* amorphous HfO2 with 6.7 OH groups/nm², C atom (in C12H29N3Ta; bonded to 3 H and C; one of 7 alike) of the adsorbed product of the step O-H* + Ta(NtBu)(NEt2)3 → O-Ta(NtBu)(NEt2)2* + HNEt2, adsorbed at an areal density of 0.84/nm²: PBEsol ΔSCF on r2SCAN+rVV10 geometries (remark: its lab check passed, but had no case like this; one small patch, and a learned potential made the glass; the product may have lower forms) C 1s binding energy (referenced to the vacuum level of the adsorbate-free surface, calibrated to one measured line) 289.00 eV
* bare Mo(110), C atom (bonded to H and 2 C, and to Mo of the surface; one of 2 alike) of intact adsorbed CoCp2, coverage 0.89 per nm²: PBEsol ΔSCF on r2SCAN+rVV10 geometries (remark: its lab check passed, but had no case like this; partly dissociated, with a bond stretched by over 18%) C 1s BE (vs. E_F, one-point calibration to experiment) 283.82 eV
* bare (100) face of diamond, reconstructed 2×1 with symmetric dimers, surface C atom (bonded to 3 C, and to O of the adsorbate; 0.1 Å above the adsorbate-free surface's top heavy atom) beside intact adsorbed MoO2Cl2, adsorbed at an areal density of 0.99/nm²: r2SCAN ΔSCF on r2SCAN+rVV10 geometries (remark: its lab check passed, but had no case like this; partly dissociated, with a bond stretched by over 18%) C 1s binding energy (referenced to the vacuum level of the adsorbate-free surface, calibrated to one measured line) 292.13 eV, E_B(C 1s) − E_B(substrate C 1s) 1.17 eV, initial-state component of the C 1s binding energy shift with respect to the substrate line 1.23 eV, final-state contribution to the C 1s core-level shift relative to the substrate peak -0.06 eV
* F/Si(100)-(2×1) (1 ML, one F per dimer atom), C atom (in CF2; bonded to 2 F, and to 2 Si of the surface) of reacted CF2 (inserted into a surface Si-Si bond), adsorbed at an areal density of 0.85/nm²: HSE06 ΔSCF on r2SCAN+rVV10 geometries (remark: other products may be lower) C 1s binding energy (referenced to the vacuum level of the adsorbate-free surface, calibrated to one measured line) 293.83 eV
* F/AlN(0001) at θ = 0.75 F per surface Al, C atom (bonded to 3 H and Si, and to Al of the surface; one of 2 alike) of intact adsorbed SiMe3Cl, adsorbed at an areal density of 1.00/nm²: HSE06 ΔSCF on r2SCAN+rVV10 geometries (remark: its lab check passed, but had no case like this; the slab has an unscreened polarization field; the slab's own field lowers the top's lines by roughly 0.55 eV against the substrate's; at best metastable, as a reacted form is lower; a bond of the surface opens) C 1s binding energy (referenced to the vacuum level of the adsorbate-free surface, calibrated to one measured line) 290.86 eV
* pristine Cu(111), C atom (bonded to 2 H, C and S; one of 2 alike) of intact adsorbed Et2S, adsorbed at an areal density of 1.14/nm²: RPBE ΔSCF on r2SCAN+rVV10 geometries (remark: its lab check passed, but had no case like this) C 1s BE (vs. E_F, one-point calibration to experiment) 285.40 eV
* dried amorphous SiO2, with strained, exposed Si and 1.4 free OH per nm², C atom (bonded to H, 2 C and Hf; one of 10 alike) of intact adsorbed HfCp2Cl2, coverage 0.69 per nm²: r2SCAN ΔSCF on r2SCAN+rVV10 geometries (remark: its lab check passed, but had no case like this; one small patch, and a learned potential made the glass; the surface is metastable, as it has a lower form) C 1s binding energy (referenced to the vacuum level of the adsorbate-free surface, calibrated to one measured line) 291.11 eV
* (2×2)-O/Ru(0001) (0.25 ML, hcp hollow), C atom (bonded to 3 H and C; 2.9 Å above the adsorbate-free surface's top heavy atom; one of 2 alike) of intact adsorbed SiH2(NEt2)2, adsorbed at an areal density of 0.57/nm²: PBEsol ΔSCF on r2SCAN+rVV10 geometries (remark: its lab check passed, but had no case like this; partly dissociated, with a bond stretched by over 18%; at best metastable, as a reacted form is lower; a bond of the surface opens) C 1s BE (vs. E_F, one-point calibration to experiment) 285.02 eV
* bare w-ZnO(10-10), C atom (in C4H13N2Si; bonded to 3 H and N; one of 4 alike) of the adsorbed product of the step SiH(NMe2)3 → SiH(NMe2)2* + NMe2*, adsorbed at an areal density of 0.75/nm²: r2SCAN ΔSCF on r2SCAN+rVV10 geometries (remark: its lab check passed, but had no case like this; the product may have lower forms) C 1s binding energy (referenced to the vacuum level of the adsorbate-free surface, calibrated to one measured line) 291.80 eV
* adsorbate-free cubic-phase TaN(100) with structural distortion, C atom (bonded to H and 2 C; C-C 1.40 to 1.46 Å) of intact adsorbed Pt(MeCp)Me3, adsorbed at an areal density of 0.65/nm²: RPBE ΔSCF on r2SCAN+rVV10 geometries (remark: its lab check passed, but had no case like this; the thin slab distorts; the surface is metastable, as it has a lower form; partly dissociated, with a bond stretched by over 18%; the slab is probably too thin, so it may be 0.4 eV off) C 1s BE (vs. E_F, one-point calibration to experiment) 284.54 eV
* bare GaN(10-10), C atom (bonded to 3 H and C) of intact adsorbed Pt(MeCp)Me3, coverage 1.01 per nm²: HSE06 ΔSCF on r2SCAN+rVV10 geometries (remark: its lab check passed, but had no case like this; partly dissociated, with a bond stretched by over 18%; at best metastable, as a reacted form is lower) C 1s binding energy (referenced to the vacuum level of the adsorbate-free surface, calibrated to one measured line) 290.10 eV
* adsorbate-free β-Si3N4(0001), C atom (in C2H5; bonded to 2 H and C, and to Si of the surface; one of 2 alike) of reacted GaEt3 (split into C2H5Ga (on N) and 2 × C2H5 (on Si)), adsorbed at an areal density of 0.67/nm²: PBEsol ΔSCF on r2SCAN+rVV10 geometries (remark: its lab check passed, but had no case like this; the surface is metastable, as it has a lower form; other products may be lower) C 1s binding energy (referenced to the vacuum level of the adsorbate-free surface, calibrated to one measured line) 289.24 eV
* pristine W(110), C atom (bonded to 2 H and 2 C; one of 2 alike) of intact adsorbed (benzene)(1,3-cyclohexadiene)ruthenium, adsorbed at an areal density of 0.88/nm²: r2SCAN ΔSCF on r2SCAN+rVV10 geometries (remark: its lab check passed, but had no case like this; partly dissociated, with a bond stretched by over 18%) C 1s BE (vs. E_F, one-point calibration to experiment) 285.03 eV
* clean (010)-oriented NiSi surface (Pnma convention, b shorter than a and c), C atom (bonded to 3 H and C; one of 9 alike) of intact adsorbed Ta(NtBu)(NEt2)3, adsorbed at an areal density of 0.44/nm²: PBEsol ΔSCF on r2SCAN+rVV10 geometries (remark: its lab check passed, but had no case like this; the thin slab distorts; the surface is metastable, as it has a lower form) C 1s BE (vs. E_F, one-point calibration to experiment) 285.57 eV
* pristine Ni(111), C atom (in C2H6N; bonded to 3 H and N; one of 2 alike) of the adsorbed product of the step Ti(NMe2)4 → Ti(NMe2)3* + NMe2*, adsorbed at an areal density of 1.20/nm²: RPBE ΔSCF on r2SCAN+rVV10 geometries (remark: its lab check passed, but had no case like this; the product may have lower forms) C 1s BE (vs. E_F, one-point calibration to experiment) 285.01 eV
* hydroxylated α-Al2O3(1-102), with 4.1 terminal OH and 4.1 bridging OH per nm², C atom (in C5H7O2; bonded to 3 H and C; one of 2 alike) of reacted acetylacetone (enol) (split into C5H7O2 (on Al) and H (on O)), coverage 0.82 per nm²: HSE06 ΔSCF on r2SCAN+rVV10 geometries (remark: other products may be lower) C 1s binding energy (referenced to the vacuum level of the adsorbate-free surface, calibrated to one measured line) 290.26 eV
* clean rutile TiO2(110), C atom (in C2H5; bonded to 3 H and C) of the adsorbed product of the step ZnEt2 → ZnEt* + Et*, adsorbed at an areal density of 0.87/nm²: HSE06 ΔSCF on r2SCAN+rVV10 geometries (remark: its lab check passed, but had no case like this; the product may have lower forms) C 1s binding energy (referenced to the vacuum level of the adsorbate-free surface, calibrated to one measured line) 289.97 eV
* hydroxylated (-111) surface of monoclinic ZrO2 with 4.5 bridging OH groups per nm², C atom (bonded to 3 H and N; one of 2 alike) of intact adsorbed HNMe2, adsorbed at an areal density of 0.75/nm²: HSE06 ΔSCF on r2SCAN+rVV10 geometries (remark: its lab check passed, but had no case like this) C 1s binding energy (referenced to the vacuum level of the adsorbate-free surface, calibrated to one measured line) 290.68 eV
* H/Ge(100)-(2×1) (1 ML, one H per dimer atom), C atom (in C2H6Al; bonded to 3 H and Al; one of 2 alike) of the adsorbed product of the step Ge-H* + AlMe3 → Ge-AlMe2* + CH4, adsorbed at an areal density of 0.78/nm²: PBEsol ΔSCF on r2SCAN+rVV10 geometries (remark: its lab check passed, but had no case like this; the product may have lower forms) C 1s binding energy (referenced to the vacuum level of the adsorbate-free surface, calibrated to one measured line) 288.58 eV
* m-HfO2(010) clad between W(110) electrode layers, added C atom (bonded to 3 W at 2.09 to 2.21 Å and 2 Hf at 2.23 to 2.38 Å; 1.4 Å outside the electrode's outer plane) at C on O's site (1.4 Å outside the electrode's outer plane) in a stack: r2SCAN ΔSCF (remark: atoms' shifts narrowly missed their lab check; one small model of the interface; atoms move off their sites; the oxide's binding energies are probably too high) C 1s core-electron binding energy (CEBE) from the Fermi level, with one-line calibration to experiment 282.51 eV
* pristine Co(0001), C atom (bonded to H, 2 C and Mo, and to Co of the surface) of intact adsorbed Mo(C6H6)2, adsorbed at an areal density of 1.19/nm²: PBEsol ΔSCF on r2SCAN+rVV10 geometries (remark: its lab check passed, but had no case like this; partly dissociated, with a bond stretched by over 18%) C 1s BE (vs. E_F, one-point calibration to experiment) 284.31 eV
* pristine Al(111), C atom (bonded to H and 2 O, and to Al of the surface) of intact adsorbed HCOOH, adsorbed at an areal density of 0.91/nm²: r2SCAN ΔSCF on r2SCAN+rVV10 geometries (remark: its lab check passed, but had no case like this) C 1s BE (vs. E_F, one-point calibration to experiment) 286.44 eV
* adsorbate-free β-Ga2O3(010), C atom (in C2H6N; bonded to 3 H and N; C-N 1.40 Å) of reacted SiH(NMe2)3 (split into C4H12N2Si (on Ga and O), H (on Ga) and C2H6N (on Ga)), adsorbed at an areal density of 0.73/nm²: r2SCAN ΔSCF on r2SCAN+rVV10 geometries (remark: its lab check passed, but had no case like this; the surface is metastable, as it has a lower form; other products may be lower) C 1s binding energy (referenced to the vacuum level of the adsorbate-free surface, calibrated to one measured line) 291.29 eV
* hydrogen-passivated Si0.5Ge0.5(100)-2×1 surface (one H on each dimer atom), C atom (in C6H18AlN3; bonded to 3 H and N; C-N 1.49 Å; one of 2 alike) of reacted Al(NMe2)3 (inserted into a surface Ge-Si bond), adsorbed at an areal density of 0.82/nm²: r2SCAN ΔSCF on r2SCAN+rVV10 geometries (remark: its lab check passed, but had no case like this; one random arrangement of the alloy; other products may be lower) C 1s binding energy (referenced to the vacuum level of the adsorbate-free surface, calibrated to one measured line) 290.62 eV